{"formula": "amorphous indium gallium zinc oxide with an atomic ratio of In:Ga:Zn = 1:3:6", "case": "Zn atom (bonded to 5 O at 1.87 to 2.23 Å), defect-free, quenched sample 1", "xc": "r2SCAN with semicore states", "remark": "such values missed their lab check; a learned potential made the glass", "⁶⁷Zn quadrupolar coupling constant C_Q [MHz]": -23.5}
{"formula": "amorphous In-Ga-Zn oxide (In:Ga:Zn = 4:2:3)", "case": "Zn atom (bonded to 4 O at 1.93 to 2.01 Å), defect-free, quenched sample 2", "xc": "LAK on r2SCAN geometries", "remark": "such values missed their lab check; a learned potential made the glass", "⁶⁷Zn quadrupolar coupling constant C_Q [MHz]": -18.2}
{"formula": "amorphous InGaZnO4 (cooled at 3 K/ps)", "case": "Zn atom (bonded to 4 O at 1.91 to 2.10 Å), defect-free, quenched sample 5", "xc": "DFT (r2SCAN)", "remark": "such values missed their lab check; a learned potential made the glass", "⁶⁷Zn quadrupolar coupling constant C_Q [MHz]": -24.4, "EFG asymmetry parameter η": 0.53}
{"formula": "amorphous indium gallium zinc oxide with an atomic ratio of In:Ga:Zn = 1:1:4", "case": "Zn atom (bonded to 4 O; 2.47 Å from the defect) at an O vacancy (charge +2; the missing O was bonded to 1 In, 1 Ga and 1 Zn; nearest metals In at 2.3 Å, Zn at 2.5 Å, Ga at 2.7 Å, In at 3.4 Å and In at 3.5 Å)", "xc": "DFT (r2SCAN)", "remark": "such values missed their lab check; a learned potential made the glass", "⁶⁷Zn quadrupolar coupling constant C_Q [MHz]": 17.7, "EFG asymmetry parameter η": 0.62}
{"formula": "amorphous indium gallium zinc oxide with an atomic ratio of In:Ga:Zn = 1:1:2", "case": "Zn atom (with a share of the trapped electrons; neighbours O at 1.96, 1.99 and 2.48 Å; nearest metal Zn at 2.40 Å; 1.63 Å from the defect) at an O vacancy (charge 0; the missing O was bonded to 1 In, 1 Ga and 2 Zn; nearest metals Zn at 1.6 Å, Zn at 1.7 Å, In at 2.1 Å, Ga at 2.9 Å and Ga at 3.7 Å)", "xc": "HSE06 on r2SCAN geometries", "remark": "such values missed their lab check; a learned potential made the glass; includes a lasting rearrangement of the glass", "⁶⁷Zn quadrupolar coupling constant C_Q [MHz]": 38.1, "EFG asymmetry parameter η": 0.23}
{"formula": "amorphous indium gallium zinc oxide with an atomic ratio of In:Ga:Zn = 2:1:1", "case": "Zn atom (bonded to 4 O at 1.96 to 2.06 Å), defect-free, quenched sample 5", "xc": "LAK on r2SCAN geometries", "remark": "such values missed their lab check; a learned potential made the glass", "⁶⁷Zn quadrupolar coupling constant C_Q [MHz]": -12.6}
{"formula": "amorphous indium gallium zinc oxide with an atomic ratio of In:Ga:Zn = 1:3:2", "case": "Zn atom (bonded to 4 O at 1.96 to 2.03 Å), defect-free, quenched sample 4", "xc": "DFT (r2SCAN)", "remark": "such values missed their lab check; a learned potential made the glass", "⁶⁷Zn quadrupolar coupling constant C_Q [MHz]": 18.0, "EFG asymmetry parameter η": 0.53}
{"formula": "amorphous indium gallium zinc oxide with an atomic ratio of In:Ga:Zn = 1:2:1", "case": "Zn atom (bonded to 4 O; 3.67 Å from the defect) at an O vacancy (charge 0; the missing O was bonded to 2 Ga and 1 Zn; nearest metals Ga at 1.5 Å, Ga at 1.6 Å, Zn at 2.1 Å, Zn at 3.4 Å and Ga at 3.5 Å)", "xc": "HSE06 on r2SCAN geometries", "remark": "such values missed their lab check; a learned potential made the glass; the sign means little, as η is near 1", "⁶⁷Zn quadrupolar coupling constant C_Q [MHz]": -26.1}
{"formula": "amorphous Ga-Zn oxide (Ga:Zn = 1:5)", "case": "Zn atom (bonded to 4 O at 1.93 to 2.05 Å), defect-free, quenched sample 1", "xc": "LAK on r2SCAN geometries", "remark": "such values missed their lab check; a learned potential made the glass", "⁶⁷Zn quadrupolar coupling constant C_Q [MHz]": 23.5}
{"formula": "a-InZnO (In:Zn = 1:5)", "case": "Zn atom (neighbours O at 1.98, 1.99 and 2.00 Å; H at 1.71 Å; nearest metal Zn at 3.00 Å; 1.71 Å from the defect) at an O vacancy holding one H (charge -1; as H on metal; the missing O was bonded to 4 Zn; nearest metals Zn at 1.8 Å, Zn at 1.9 Å, Zn at 2.4 Å, Zn at 2.6 Å and Zn at 3.2 Å)", "xc": "HSE06 on r2SCAN geometries", "remark": "such values missed their lab check; a learned potential made the glass; it may ionize in a larger cell; metals trap two of the electrons, and in HSE06 such forms are almost never as stable as charge +1", "⁶⁷Zn quadrupolar coupling constant C_Q [MHz]": -12.9, "EFG asymmetry parameter η": 0.57}
{"formula": "amorphous indium gallium zinc oxide with an atomic ratio of In:Ga:Zn = 5:1:3", "case": "Zn atom (bonded to 4 O; 3.73 Å from the defect) at an O vacancy holding two H (charge +2; as one H on metal and a hydroxyl; the missing O was bonded to 3 In and 1 Zn; nearest metals In at 2.0 Å, In at 2.5 Å, In at 2.6 Å, Zn at 2.6 Å and In at 3.6 Å)", "xc": "LAK on r2SCAN geometries", "remark": "such values missed their lab check; a learned potential made the glass; the sign means little, as η is near 1", "⁶⁷Zn quadrupolar coupling constant C_Q [MHz]": 24.0}
{"formula": "amorphous In-Ga-Zn oxide (In:Ga:Zn = 5:1:6)", "case": "Zn atom (bonded to 4 O; 2.42 Å from the defect) at interstitial H (charge -1; as H on metal; nearest metals Ga at 1.6 Å, Ga at 2.4 Å, Zn at 2.4 Å, Zn at 2.9 Å and In at 3.2 Å)", "xc": "HSE06 on r2SCAN geometries", "remark": "such values missed their lab check; a learned potential made the glass; usually not the lowest form at this charge", "⁶⁷Zn quadrupolar coupling constant C_Q [MHz]": 10.6}
{"formula": "a-InZnO (In:Zn = 1:2)", "case": "Zn atom (bonded to 4 O; 2.55 Å from the defect) at interstitial H (charge +1; as a hydroxyl; nearest metals Zn at 2.4 Å, Zn at 2.6 Å, Zn at 2.6 Å, In at 2.7 Å and In at 2.8 Å)", "xc": "DFT (r2SCAN)", "remark": "such values missed their lab check; a learned potential made the glass", "⁶⁷Zn quadrupolar coupling constant C_Q [MHz]": 15.0, "EFG asymmetry parameter η": 0.55}
{"formula": "a-GaZnO (Ga:Zn = 1:1)", "case": "Zn atom (bonded to 4 O at 1.92 to 2.05 Å) (the lower in coupling of 2 such), defect-free, quenched sample 1", "xc": "HSE06 on r2SCAN geometries", "remark": "such values missed their lab check; a learned potential made the glass", "⁶⁷Zn quadrupolar coupling constant C_Q [MHz]": -20.4}
{"formula": "amorphous indium gallium zinc oxide with an atomic ratio of In:Ga:Zn = 3:1:2", "case": "Zn atom (bonded to 4 O at 1.92 to 2.03 Å), defect-free, quenched sample 2", "xc": "DFT (r2SCAN)", "remark": "such values missed their lab check; a learned potential made the glass", "⁶⁷Zn quadrupolar coupling constant C_Q [MHz]": -15.8, "EFG asymmetry parameter η": 0.71}
{"formula": "a-InZnO (In:Zn = 2:1)", "case": "Zn atom (bonded to 4 O; 3.23 Å from the defect) at an O vacancy (charge +2; the missing O was bonded to 3 In and 1 Zn; nearest metals In at 2.1 Å, In at 2.2 Å, Zn at 2.3 Å, In at 2.7 Å and Zn at 3.2 Å)", "xc": "HSE06 on r2SCAN geometries", "remark": "such values missed their lab check; a learned potential made the glass; includes a lasting rearrangement of the glass", "⁶⁷Zn quadrupolar coupling constant C_Q [MHz]": 37.7}
{"formula": "a-GaZnO (Ga:Zn = 5:1)", "case": "Zn atom (bonded to 4 O; 3.66 Å from the defect) at an O vacancy holding two H (charge 0; as two H on metals; the missing O was bonded to 3 Ga; nearest metals Ga at 1.6 Å, Ga at 2.0 Å, Ga at 2.1 Å, Ga at 3.5 Å and Ga at 3.5 Å)", "xc": "DFT (r2SCAN)", "remark": "such values missed their lab check; a learned potential made the glass", "⁶⁷Zn quadrupolar coupling constant C_Q [MHz]": -28.3, "EFG asymmetry parameter η": 0.86}
{"formula": "a-GaZnO (Ga:Zn = 2:1)", "case": "Zn atom (bonded to 5 O; 2.41 Å from the defect) at interstitial H (charge -1; as a hydroxyl; nearest metals Zn at 2.4 Å, Zn at 2.5 Å, Zn at 2.6 Å, Zn at 2.8 Å and Ga at 2.8 Å)", "xc": "DFT (r2SCAN)", "remark": "such values missed their lab check; a learned potential made the glass; metals trap two of the electrons, and in HSE06 such forms are almost never as stable as charge +1; includes a lasting rearrangement of the glass", "⁶⁷Zn quadrupolar coupling constant C_Q [MHz]": 18.7, "EFG asymmetry parameter η": 0.31}
{"formula": "amorphous indium gallium zinc oxide with an atomic ratio of In:Ga:Zn = 2:3:1", "case": "Zn atom (bonded to 4 O at 1.96 to 1.99 Å), defect-free, quenched sample 2", "xc": "DFT (r2SCAN)", "remark": "such values missed their lab check; a learned potential made the glass", "⁶⁷Zn quadrupolar coupling constant C_Q [MHz]": -19.4, "EFG asymmetry parameter η": 0.52}
{"formula": "a-InZnO (In:Zn = 1:3)", "case": "Zn atom (bonded to 4 O; 2.47 Å from the defect) at interstitial H (charge +1; as a hydroxyl; nearest metals Zn at 2.5 Å, Zn at 2.5 Å, Zn at 2.5 Å, Zn at 2.6 Å and Zn at 2.7 Å)", "xc": "HSE06 on r2SCAN geometries", "remark": "such values missed their lab check; a learned potential made the glass", "⁶⁷Zn quadrupolar coupling constant C_Q [MHz]": -11.8}